Relaxed structures from a DFT study of Co on Si's site at the Lomer edge dislocation in Si (Fd-3m)

They can include metastable forms and reference structures, such as a clean host or a free molecule. Learned potentials proposed many of the starting structures, and made any amorphous part.

The defect in the dipole's cell (CoSi559, charge +1), relaxed in r2SCAN:
560
Lattice="19.118 -19.3038 -1.9265 19.1181 19.3038 1.9234 0 0 15.3992" pbc="T T T"
Si 19.199 -17.251 -0.001
Si 21.216 -15.867 -0.002
Si 17.388 -15.844 -0.004
Si 15.895 -11.684 -0.004
Si 19.628 -11.741 -0.002
Si 23.47 -11.732 -0.002
Si 12.097 -11.582 0.001
Si 25.45 -10.366 -0.002
Si 10.195 -10.286 0.003
Si 14.04 -10.316 0.014
Si 17.784 -10.318 -0.001
Si 21.552 -10.344 -0.002
Si 8.273 -6.471 0
Si 12.115 -6.471 -0.001
Si 15.822 -6.315 0
Si 19.53 -6.194 -0.001
Si 23.398 -6.162 -0.002
Si 27.352 -6.029 -0.002
Si 31.274 -6.029 -0.002
Si 10.194 -5.238 0
Si 6.49 -5.023 0
Si 13.898 -5.023 0
Si 17.576 -4.819 -0.001
Si 21.394 -4.805 -0.001
Si 25.29 -4.733 -0.002
Si 33.336 -4.734 -0.002
Si 29.313 -4.564 -0.002
Si 9.003 -1.245 -0.001
Si 11.385 -1.245 0
Si 5.413 -0.766 0.001
Si 14.975 -0.766 -0.001
Si 1.544 -0.711 0.001
Si 18.846 -0.711 0
Si 22.719 -0.668 -0.001
Si 35.908 -0.667 -0.003
Si 26.668 -0.519 0.011
Si 31.96 -0.519 0.01
Si 18.852 -18.595 1.924
Si 17.571 -14.494 1.923
Si 21.391 -14.498 1.923
Si 19.525 -13.108 1.923
Si 23.394 -13.134 1.923
Si 15.824 -12.985 1.924
Si 10.194 -9.006 1.925
Si 14.043 -9.016 1.924
Si 17.783 -8.984 1.924
Si 21.552 -8.953 1.923
Si 25.45 -8.93 1.923
Si 29.313 -8.922 1.923
Si 8.262 -7.745 1.925
Si 12.126 -7.744 1.924
Si 15.891 -7.628 1.924
Si 19.628 -7.561 1.923
Si 23.471 -7.565 1.923
Si 27.377 -7.478 1.923
Si 10.194 -3.992 1.925
Si 6.584 -3.722 1.925
Si 13.805 -3.722 1.924
Si 17.386 -3.462 1.924
Si 21.214 -3.436 1.924
Si 25.163 -3.336 1.923
Si 33.464 -3.336 1.923
Si 29.314 -3.103 1.923
Si 8.506 -2.477 1.925
Si 11.883 -2.478 1.925
Si 4.987 -2.099 1.926
Si 15.401 -2.098 1.924
Si 19.195 -2.055 1.924
Si 23.054 -2.019 1.924
Si 35.571 -2.019 1.923
Si 27.059 -1.887 1.923
Si 31.568 -1.887 1.923
Si 7.94 1.896 1.925
Si 12.448 1.895 1.925
Si 3.939 2.021 1.926
Si 16.45 2.021 1.925
Si 20.309 2.053 1.924
Si 24.107 2.094 1.922
Si 34.521 2.094 1.919
Si 10.194 3.112 1.925
Si 6.045 3.344 1.925
Si 14.343 3.343 1.925
Si 18.292 3.437 1.924
Si 22.121 3.459 1.923
Si 25.698 3.725 1.92
Si 32.929 3.725 1.918
Si 8.258 7.486 1.925
Si 12.131 7.486 1.925
Si 16.037 7.571 1.925
Si 19.88 7.562 1.925
Si 23.612 7.621 1.922
Si 27.413 7.717 1.93
Si 10.195 8.931 1.925
Si 14.057 8.938 1.925
Si 17.955 8.958 1.925
Si 21.723 8.986 1.924
Si 25.471 8.985 1.94
Si 23.684 12.99 1.925
Si 16.11 13.141 1.925
Si 19.976 13.109 1.925
Si 18.112 14.499 1.925
Si 21.93 14.484 1.924
Si 27.642 2.522 1.956
Si 30.987 2.519 1.955
Si 29.316 4.092 2.028
Si 19.199 -17.252 3.849
Si 21.216 -15.867 3.849
Si 19.627 -11.741 3.848
Si 23.47 -11.732 3.848
Si 12.094 -11.586 3.843
Si 25.45 -10.366 3.848
Si 10.194 -10.287 3.846
Si 14.037 -10.319 3.832
Si 17.784 -10.318 3.849
Si 21.552 -10.345 3.847
Si 12.115 -6.471 3.85
Si 15.822 -6.315 3.848
Si 19.53 -6.194 3.848
Si 23.398 -6.162 3.848
Si 27.351 -6.03 3.848
Si 31.275 -6.03 3.848
Si 10.194 -5.238 3.849
Si 6.49 -5.023 3.85
Si 13.898 -5.023 3.849
Si 17.576 -4.819 3.848
Si 21.394 -4.806 3.848
Si 25.29 -4.733 3.848
Si 33.336 -4.734 3.848
Si 29.313 -4.566 3.848
Si 9.003 -1.245 3.85
Si 14.975 -0.766 3.849
Si 18.845 -0.712 3.849
Si 22.718 -0.667 3.849
Si 35.908 -0.667 3.847
Si 26.657 -0.541 3.848
Si 31.969 -0.541 3.848
Si 12.841 0.545 3.85
Si 16.783 0.668 3.849
Si 20.655 0.709 3.849
Si 24.527 0.766 3.849
Si 34.1 0.766 3.847
Si 28.123 1.243 3.848
Si 30.503 1.243 3.849
Si 10.194 4.574 3.85
Si 6.169 4.742 3.85
Si 14.22 4.741 3.85
Si 18.117 4.806 3.85
Si 25.604 5.004 3.85
Si 33.023 5.004 3.847
Co 29.315 5.293 3.85
Si 8.232 6.038 3.85
Si 12.157 6.038 3.85
Si 16.113 6.169 3.85
Si 19.984 6.195 3.85
Si 23.684 6.319 3.85
Si 31.181 6.399 3.843
Si 17.955 10.349 3.85
Si 21.724 10.32 3.849
Si 25.463 10.287 3.848
Si 14.057 10.373 3.85
Si 16.037 11.738 3.85
Si 19.879 11.742 3.849
Si 23.616 11.676 3.848
Si 12.131 11.826 3.85
Si 22.121 15.841 3.849
Si 18.294 15.868 3.85
Si 20.311 17.249 3.849
Si 17.388 -15.845 3.851
Si 15.895 -11.683 3.851
Si 8.274 -6.472 3.85
Si 11.385 -1.245 3.85
Si 5.413 -0.766 3.851
Si 1.544 -0.711 3.85
Si 7.547 0.545 3.85
Si 3.606 0.668 3.85
Si 21.938 4.808 3.85
Si 27.448 6.395 3.853
Si 27.637 2.518 5.742
Si 30.984 2.522 5.741
Si 29.308 4.089 5.67
Si 18.853 -18.595 5.775
Si 17.584 -14.487 5.774
Si 21.398 -14.497 5.773
Si 19.535 -13.107 5.774
Si 23.398 -13.134 5.773
Si 15.832 -12.994 5.776
Si 10.195 -9.011 5.776
Si 14.036 -9.028 5.764
Si 17.783 -8.985 5.774
Si 21.552 -8.953 5.773
Si 25.45 -8.93 5.773
Si 29.313 -8.922 5.773
Si 8.262 -7.748 5.773
Si 12.126 -7.748 5.773
Si 15.885 -7.637 5.766
Si 19.627 -7.561 5.773
Si 23.471 -7.565 5.773
Si 27.377 -7.478 5.773
Si 10.194 -3.994 5.775
Si 6.584 -3.723 5.775
Si 13.805 -3.723 5.774
Si 17.386 -3.462 5.773
Si 21.214 -3.436 5.773
Si 25.163 -3.336 5.773
Si 33.464 -3.337 5.774
Si 29.313 -3.103 5.773
Si 8.506 -2.478 5.774
Si 11.883 -2.479 5.775
Si 4.987 -2.099 5.776
Si 15.401 -2.099 5.774
Si 19.196 -2.055 5.774
Si 23.054 -2.019 5.774
Si 35.571 -2.02 5.773
Si 27.059 -1.887 5.774
Si 31.568 -1.888 5.774
Si 7.94 1.895 5.775
Si 12.448 1.895 5.775
Si 3.939 2.021 5.775
Si 16.45 2.021 5.774
Si 20.308 2.052 5.774
Si 24.105 2.092 5.777
Si 34.52 2.094 5.775
Si 10.194 3.112 5.775
Si 6.045 3.344 5.775
Si 14.343 3.343 5.775
Si 18.291 3.437 5.775
Si 22.12 3.458 5.778
Si 25.696 3.724 5.779
Si 32.928 3.725 5.776
Si 8.258 7.486 5.774
Si 12.131 7.486 5.775
Si 16.037 7.571 5.775
Si 19.881 7.562 5.774
Si 23.612 7.62 5.776
Si 27.41 7.72 5.77
Si 10.195 8.93 5.774
Si 14.057 8.937 5.774
Si 17.956 8.957 5.774
Si 21.723 8.986 5.774
Si 25.468 8.987 5.758
Si 23.685 12.989 5.773
Si 16.11 13.141 5.775
Si 19.977 13.109 5.774
Si 18.113 14.498 5.774
Si 21.93 14.484 5.774
Si 19.204 -17.251 7.699
Si 21.22 -15.867 7.698
Si 17.396 -15.843 7.699
Si 15.899 -11.68 7.699
Si 19.633 -11.739 7.698
Si 23.472 -11.731 7.698
Si 12.126 -11.556 7.702
Si 25.451 -10.365 7.698
Si 10.194 -10.294 7.698
Si 14.052 -10.297 7.698
Si 17.787 -10.319 7.699
Si 21.555 -10.343 7.698
Si 8.273 -6.475 7.7
Si 12.115 -6.474 7.699
Si 15.82 -6.32 7.693
Si 19.53 -6.195 7.698
Si 23.398 -6.162 7.698
Si 27.351 -6.029 7.698
Si 31.275 -6.03 7.698
Si 10.194 -5.241 7.698
Si 6.491 -5.025 7.699
Si 13.898 -5.025 7.699
Si 17.574 -4.823 7.695
Si 21.394 -4.805 7.698
Si 25.29 -4.733 7.698
Si 33.336 -4.734 7.698
Si 29.313 -4.564 7.698
Si 9.003 -1.246 7.7
Si 11.385 -1.247 7.7
Si 5.413 -0.767 7.7
Si 14.975 -0.766 7.699
Si 1.544 -0.713 7.701
Si 18.844 -0.713 7.699
Si 22.718 -0.668 7.699
Si 35.908 -0.668 7.698
Si 26.667 -0.52 7.686
Si 31.959 -0.519 7.686
Si 7.547 0.544 7.7
Si 12.841 0.544 7.7
Si 3.606 0.667 7.7
Si 16.782 0.668 7.699
Si 20.654 0.709 7.7
Si 24.525 0.766 7.701
Si 34.102 0.767 7.699
Si 28.123 1.282 7.68
Si 30.503 1.282 7.68
Si 10.194 4.574 7.7
Si 6.172 4.742 7.699
Si 14.217 4.741 7.7
Si 18.109 4.807 7.7
Si 21.924 4.815 7.701
Si 25.603 5.026 7.702
Si 33.022 5.026 7.699
Si 29.312 5.243 7.679
Si 8.233 6.038 7.7
Si 12.155 6.038 7.7
Si 16.108 6.169 7.7
Si 19.973 6.196 7.7
Si 23.675 6.31 7.702
Si 27.39 6.469 7.705
Si 31.234 6.468 7.702
Si 17.955 10.349 7.699
Si 21.724 10.319 7.699
Si 25.47 10.276 7.69
Si 14.057 10.373 7.699
Si 16.037 11.737 7.699
Si 19.879 11.742 7.699
Si 23.621 11.668 7.691
Si 12.131 11.825 7.699
Si 22.12 15.841 7.699
Si 18.293 15.868 7.699
Si 20.311 17.249 7.699
Si 18.854 -18.595 9.623
Si 17.585 -14.486 9.623
Si 21.399 -14.496 9.623
Si 19.536 -13.107 9.623
Si 23.399 -13.134 9.623
Si 15.832 -12.993 9.623
Si 10.194 -9.013 9.624
Si 14.05 -9.011 9.623
Si 17.786 -8.984 9.623
Si 21.555 -8.951 9.624
Si 25.451 -8.929 9.623
Si 29.313 -8.921 9.623
Si 8.262 -7.749 9.625
Si 12.127 -7.749 9.624
Si 15.894 -7.626 9.623
Si 19.629 -7.561 9.623
Si 23.473 -7.563 9.624
Si 27.377 -7.476 9.623
Si 10.194 -3.996 9.624
Si 6.584 -3.725 9.625
Si 13.805 -3.725 9.624
Si 17.383 -3.468 9.623
Si 21.214 -3.436 9.623
Si 25.166 -3.328 9.618
Si 33.46 -3.329 9.618
Si 29.314 -3.098 9.62
Si 8.506 -2.481 9.624
Si 11.883 -2.481 9.624
Si 4.987 -2.101 9.625
Si 15.401 -2.1 9.623
Si 19.193 -2.059 9.624
Si 23.054 -2.019 9.624
Si 35.571 -2.019 9.622
Si 27.064 -1.875 9.617
Si 31.562 -1.875 9.617
Si 7.941 1.895 9.624
Si 12.447 1.895 9.624
Si 3.942 2.021 9.625
Si 16.447 2.021 9.624
Si 20.303 2.053 9.624
Si 24.099 2.1 9.625
Si 34.527 2.1 9.622
Si 27.62 2.489 9.62
Si 31.005 2.488 9.62
Si 10.194 3.112 9.624
Si 6.046 3.344 9.624
Si 14.342 3.343 9.625
Si 18.287 3.437 9.625
Si 22.112 3.46 9.626
Si 25.694 3.724 9.625
Si 32.931 3.724 9.623
Si 29.313 3.995 9.616
Si 8.259 7.486 9.625
Si 12.13 7.486 9.625
Si 16.035 7.572 9.625
Si 19.875 7.564 9.625
Si 23.608 7.624 9.625
Si 27.381 7.748 9.629
Si 10.195 8.931 9.625
Si 14.056 8.938 9.625
Si 17.952 8.959 9.625
Si 21.72 8.985 9.624
Si 25.455 9.007 9.623
Si 23.687 12.984 9.619
Si 16.111 13.141 9.625
Si 19.976 13.108 9.624
Si 18.113 14.498 9.624
Si 21.932 14.48 9.621
Si 19.205 -17.252 11.547
Si 21.22 -15.867 11.547
Si 17.396 -15.844 11.546
Si 15.899 -11.68 11.547
Si 19.632 -11.74 11.548
Si 23.472 -11.731 11.548
Si 12.126 -11.555 11.544
Si 25.451 -10.365 11.548
Si 14.052 -10.297 11.549
Si 17.787 -10.319 11.548
Si 21.555 -10.344 11.548
Si 8.273 -6.475 11.55
Si 12.115 -6.474 11.549
Si 19.53 -6.195 11.548
Si 23.401 -6.156 11.548
Si 27.352 -6.026 11.548
Si 31.274 -6.026 11.548
Si 13.898 -5.025 11.549
Si 21.394 -4.805 11.549
Si 25.295 -4.724 11.548
Si 33.331 -4.725 11.548
Si 29.313 -4.56 11.548
Si 9.003 -1.246 11.548
Si 11.385 -1.247 11.549
Si 5.413 -0.767 11.55
Si 14.975 -0.767 11.548
Si 1.545 -0.713 11.549
Si 18.844 -0.713 11.548
Si 22.719 -0.666 11.549
Si 35.907 -0.666 11.547
Si 26.664 -0.534 11.548
Si 31.963 -0.535 11.548
Si 7.547 0.544 11.549
Si 12.841 0.544 11.549
Si 3.607 0.667 11.55
Si 16.782 0.667 11.549
Si 20.653 0.708 11.548
Si 24.527 0.768 11.549
Si 34.1 0.769 11.547
Si 28.121 1.255 11.548
Si 30.505 1.254 11.548
Si 10.194 4.574 11.549
Si 6.172 4.742 11.549
Si 14.216 4.741 11.55
Si 18.108 4.808 11.549
Si 21.923 4.817 11.55
Si 25.603 5.026 11.549
Si 33.022 5.026 11.547
Si 29.313 5.245 11.547
Si 8.233 6.038 11.549
Si 12.155 6.038 11.55
Si 16.107 6.169 11.55
Si 19.972 6.196 11.55
Si 23.675 6.311 11.549
Si 27.39 6.47 11.549
Si 31.236 6.47 11.547
Si 21.721 10.321 11.549
Si 25.457 10.292 11.549
Si 14.056 10.374 11.55
Si 19.877 11.742 11.549
Si 23.613 11.678 11.549
Si 22.123 15.835 11.549
Si 18.293 15.868 11.549
Si 20.313 17.245 11.548
Si 10.194 -10.294 11.55
Si 15.82 -6.32 11.553
Si 10.194 -5.241 11.55
Si 6.49 -5.025 11.55
Si 17.574 -4.823 11.552
Si 17.952 10.351 11.551
Si 16.034 11.74 11.551
Si 12.13 11.827 11.55
Si 18.852 -18.594 13.473
Si 17.585 -14.488 13.471
Si 21.398 -14.497 13.472
Si 19.535 -13.107 13.472
Si 23.398 -13.134 13.472
Si 15.832 -12.994 13.47
Si 10.194 -9.01 13.473
Si 14.037 -9.027 13.482
Si 17.783 -8.985 13.473
Si 21.553 -8.952 13.472
Si 25.45 -8.929 13.472
Si 29.313 -8.921 13.472
Si 8.262 -7.748 13.476
Si 12.126 -7.748 13.475
Si 15.886 -7.636 13.481
Si 19.627 -7.561 13.473
Si 23.472 -7.563 13.472
Si 27.377 -7.476 13.472
Si 10.194 -3.993 13.474
Si 6.584 -3.723 13.474
Si 13.805 -3.723 13.474
Si 17.386 -3.462 13.474
Si 21.215 -3.435 13.473
Si 25.167 -3.328 13.478
Si 33.459 -3.328 13.478
Si 29.313 -3.098 13.475
Si 8.505 -2.478 13.474
Si 11.883 -2.479 13.474
Si 4.987 -2.099 13.475
Si 15.401 -2.099 13.473
Si 19.196 -2.055 13.474
Si 23.055 -2.018 13.473
Si 35.571 -2.018 13.472
Si 27.065 -1.874 13.479
Si 31.562 -1.875 13.479
Si 7.941 1.895 13.474
Si 12.447 1.895 13.474
Si 3.942 2.02 13.474
Si 16.448 2.02 13.474
Si 20.303 2.052 13.473
Si 24.099 2.1 13.473
Si 34.527 2.1 13.471
Si 27.621 2.489 13.475
Si 31.006 2.488 13.475
Si 10.194 3.112 13.474
Si 6.047 3.344 13.474
Si 14.342 3.343 13.474
Si 18.287 3.437 13.474
Si 22.112 3.46 13.473
Si 25.694 3.725 13.473
Si 32.932 3.724 13.471
Si 29.314 3.995 13.478
Si 8.259 7.486 13.474
Si 12.13 7.486 13.474
Si 16.035 7.572 13.475
Si 19.875 7.564 13.474
Si 23.608 7.624 13.473
Si 27.381 7.748 13.47
Si 10.194 8.931 13.474
Si 14.056 8.938 13.475
Si 17.952 8.959 13.475
Si 21.72 8.985 13.474
Si 25.455 9.006 13.474
Si 23.687 12.984 13.479
Si 16.107 13.146 13.475
Si 19.976 13.109 13.475
Si 18.112 14.499 13.474
Si 21.932 14.48 13.477
Si 7.547 0.545 15.399
Si 12.841 0.545 15.399
Si 3.606 0.668 15.4
Si 16.783 0.668 15.399
Si 20.655 0.71 15.398
Si 24.526 0.767 15.397
Si 34.102 0.767 15.395
Si 28.123 1.284 15.416
Si 30.503 1.283 15.416
Si 10.194 4.574 15.399
Si 6.172 4.742 15.399
Si 14.217 4.741 15.399
Si 18.109 4.807 15.399
Si 21.924 4.815 15.398
Si 25.604 5.027 15.396
Si 33.022 5.026 15.394
Si 29.314 5.243 15.416
Si 8.233 6.038 15.399
Si 12.156 6.038 15.399
Si 16.108 6.169 15.399
Si 19.973 6.196 15.399
Si 23.676 6.31 15.396
Si 27.392 6.469 15.394
Si 31.236 6.469 15.391
Si 21.724 10.32 15.399
Si 25.471 10.276 15.408
Si 14.057 10.374 15.399
Si 17.954 10.35 15.399
Si 16.036 11.74 15.399
Si 19.879 11.742 15.4
Si 23.622 11.667 15.406
Si 12.131 11.827 15.399
Si 22.12 15.841 15.399
Si 18.293 15.869 15.399
Si 20.311 17.249 15.399
